molybdenum chromium aluminum boride (MoCrAl$_{2}$B$_{2}$) (Amm2, orthorhombic) by r2SCAN => C44 180 GPa, C55 205 GPa, C66 171 GPa
Hf-Ir-In compound Hf$_{6}$IrIn$_{2}$ (P-62m, hexagonal) by r2SCAN => CIELAB lightness L* 75, CIE 1976 a* coordinate 1, yellowness (b*) 2, CIELAB chroma C* 2
sodium cadmium antimonide (NaCdSb) (Pnma, orthorhombic) by r²SCAN+rVV10 => d$_{NN}$(Cd–Sb) 2.88 Å, d$_{NN}$(Na–Sb) 3.19 Å
ScCu5Sn2 (P4/mmm) by r2SCAN => ρλ product along the least favorable axis 14.6 ×10⁻¹⁶ Ω m²
Mg-Cu-In compound Mg$_{12}$CuIn$_{3}$ (P4/mmm, tetragonal) by r2SCAN => σ$_{abs}$/V for a small spherical nanoparticle in water at λ = 400–700 nm 7.7 μm²/μm³, σ$_{abs}$/V for a small spherical nanoparticle in water at λ = 700–1350 nm 1.6 μm²/μm³
bismuth manganese tin selenide (BiMnSn$_{2}$Se$_{5}$) (Cmc2$_{1}$, orthorhombic) by r²SCAN+rVV10 (remark: metallic, and in good metals electrons carry most of the heat) => ratio of bulk modulus to shear modulus 2.40, P-wave velocity V$_{P}$ 2.42 km s⁻¹, speed of sound (transverse waves) 1.25 km s⁻¹, Debye-averaged speed of sound 1.40 km s⁻¹, T$_{Debye}$ 139 K, minimum lattice contribution to the thermal conductivity 0.31 W/m-K
Sc4Si2C (C2/m) by r2SCAN => volume per atom 17.5 Å^3/atom
Mg-Hf-In compound Mg$_{2}$HfIn (P4/mmm, tetragonal) by r2SCAN => bulk modulus 73 GPa
yttrium beryllium oxide (Y$_{2}$BeO$_{4}$) (Pnma, orthorhombic) by r2SCAN => calculated band gap 4.73 eV
ordered PtGa$_{0.5}$Al$_{1.5}$ (Pmc2$_{1}$, orthorhombic) by r2SCAN => plasma frequency 5.23 eV, v$_{F}$,rms 7.22 ×10⁵ m/s, ρ$_{0λ}$ product 14.4 ×10⁻¹⁶ Ω m², min. plasma freq. 4.96 eV, plasma frequency along the direction where it is highest 5.63 eV, ρλ along the most favorable axis 13.2 ×10⁻¹⁶ Ω m²
Ni$_{4}$Y$_{2}$Ge$_{3}$Sb (P-4m2, tetragonal) by r2SCAN => real permittivity ε′ at 633 nm -0.01, imaginary part of the relative permittivity at 633 nm 12
Y8Pt3Se4S (R-3m) by r2SCAN => wavelength of the dip in reflectivity 580 nm, R$_{min}$ at the reflectivity dip 20 %
Sc-Fe-In compound Sc$_{4}$FeIn$_{3}$ (P4/mmm, tetragonal) by r2SCAN => net magnetization 0.00 Bohr magnetons per atom
gadolinium tantalum oxide (GdTaO$_{4}$) (Cmc2$_{1}$, orthorhombic) by r2SCAN => mean Bader basin volume V$_{Bader}$ of Gd 15.2 Å³, mean Bader basin volume V$_{Bader}$ of Ta 9.0 Å³, mean Bader basin volume V$_{Bader}$ of O 13.8 Å³
La$_{4}$P$_{3}$S (Cmmm, orthorhombic) by r²SCAN+rVV10 => bulk modulus 81 GPa
thallium mercury sulfide (Tl$_{2}$Hg$_{3}$S$_{4}$) (C2/c, monoclinic) by r²SCAN+rVV10 => mean Bader basin volume V$_{Bader}$ of Tl 28.2 Å³, mean Bader basin volume V$_{Bader}$ of Hg 23.3 Å³, mean Bader basin volume V$_{Bader}$ of S 25.7 Å³
La-Rh-Ga compound La$_{2}$RhGa$_{8}$ (P4/mmm, tetragonal) by r2SCAN => unscreened Drude plasma energy 4.72 eV, lowest bare plasma energy over all polarisations 2.94 eV, lowest bulk plasmon energy 13.64 eV, plasmonic figure of merit −ε′/ε″ at 633 nm 0.28, solar absorptance α$_{s}$ (opaque) 33 %, visible light transmission (VLT) through a 10 nm film 17 %
La-Ag-Au compound LaAgAu$_{2}$ (Pmmn, orthorhombic) by r2SCAN => zz component of the La electric-field-gradient tensor in its principal axis system -0.69 ×10²¹ V/m², η of the EFG at La 0.64, unsigned quadrupole coupling constant (QCC) of La 3.46 MHz, highest La NQR frequency 0.709 MHz, zz component of the Ag electric-field-gradient tensor in its principal axis system 4.82 ×10²¹ V/m², η of the EFG at Ag 0.99
Ca$_{6}$Ge$_{2}$O (Fm-3m, cubic) by r²SCAN + SOC => spin-orbit-induced spin splitting in the valence band 0.00 meV, VB spin-splitting coefficient α 0.00 eV Å, spin splitting of the conduction band 0.00 meV, conduction-band spin-splitting coefficient α 0.00 eV Å
Rh$_{6}$ScSiAs$_{3}$ (P-6m2, hexagonal) by r2SCAN => average QTAIM charge of Sc 1.68 e, average QTAIM charge of Rh -0.35 e, average QTAIM charge of Si 0.82 e, average QTAIM charge of As -0.14 e
antiperovskite InCe$_{3}$C by r2SCAN => mean Bader basin volume V$_{Bader}$ of Ce 23.7 Å³, mean Bader basin volume V$_{Bader}$ of In 41.6 Å³, mean Bader basin volume V$_{Bader}$ of C 15.8 Å³
BiCa$_{4}$AsI$_{2}$ (P2/m, monoclinic) by r²SCAN+rVV10 shifted to the HSE06 gap => long-wavelength limit of the optical refractive index n$_{∞}$ 2.51, high-frequency dielectric constant 6.32, refractive index at a wavelength of 589 nm 2.92, birefringence in the long-wavelength limit 0.051, birefringence at 589 nm 0.188, lowest photon energy with direct absorption coefficient α$_{dir}$ ≥ 1 μm⁻¹ 1.94 eV
cesium thallium lead fluoride (CsTlPbF$_{6}$) (P312, trigonal) by r2SCAN => convex hull distance ΔE$_{hull}$ 64 meV atom⁻¹, cohesive energy (E$_{coh}$) 3.61 eV per atom, ρ$_{calc}$ 5.17 g/cm3, DFT+SOC formation energy -2.347 eV per atom
K-Li-Sn compound KLiSn (I4/mmm, tetragonal) by r2SCAN => nearest-neighbour spacing d(Sn–Sn) 2.85 Å, d$_{NN}$(Li–Sn) 2.88 Å, d$_{NN}$(K–Sn) 3.68 Å